First-principles data

Task: estimate the PBEsol result for the Li-Pt-Ga compound LiPtGa2 (Fm-3m).
Answer: average DOS within approximately ±0.4 eV of the Fermi level 0.231 states/eV per atom